CsMgScS3 in Cmcm / r²SCAN / bulk elastic modulus 32 GPa
Sr2Bi4Ti5O18 in Aea2, gap: own, wavelength: 532, pitch: 239, height: 266 / Meep, on r²SCAN with the gap of HSE06 / flat-lens zone efficiency at λ = 532 nm 51.3 %
CaMgZnAs2 in P3m1, (11-20) surface / r²SCAN+rVV10 / surface energy per unit area 0.95 J/m^2
Na7BiO6 in R3 / r²SCANh (remark: without LO-TO splitting) / highest phonon wavenumber at q = 0 (without LO–TO splitting) 560 cm⁻¹
Cu2CdO4 in I4_1/a, (213) surface / r²SCAN (remark: may be polar) / surface energy per unit area 1.50 J/m^2
Al2IrO6 in P42/mnm / HSE06 / computed bandgap 0.99 eV
Ti3SiC2 in P6_3/mmc / rev-vdW-DF2 / ΔEf -0.91 eV/atom
Na3BiMg2O6 in C2/m, (131) surface / r²SCAN+rVV10 / IP 4.83 eV
RuSi4P4 in P1 / Slack's formula on r²SCAN's elastic constants / κ_lat at room temperature from Slack's equation 39.9 W/m·K
VAs in Cmcm / r²SCAN / volume per atom 16.4 Å³/atom
Cu2ZnSnTe3Se in Cm / Boltzmann equation in r²SCAN+rVV10 (remark: without scattering by electrons) / lattice thermal conductivity anisotropy κ_max/κ_min at room temperature (dispersion-corrected r2SCAN) 1.15 / vdW-corrected r2SCAN phonon thermal conductivity κph in the direction of poorest heat conduction at room temperature 7.25 W/m·K / r2SCAN BTE lattice thermal conductivity at room temperature, averaged over x, y and z 7.91 W/m·K
pyrite-type CdS2 in Pa-3 / r²SCAN+rVV10 / volume per atom 21.0 Å³/atom
MnCo3Ga4 in P4/mmm / r²SCAN / magnetic moment 0.27 μB per atom
Ca3SbP in Pm-3m / r²SCAN+rVV10 / volume per atom 30.7 Å³/atom
Ba3Ti2O7 in I4/mmm / r²SCAN / ΔEf -3.34 eV/atom
SrNi2Ge in P63/mmc / phonons alone in r²SCAN, at 300 K / electron MFP at room temperature (r²SCAN, incl. SOC correction if any) 9.7 nm / intrinsic (phonon-limited) resistivity ρ at room temperature 11.50 μΩ-cm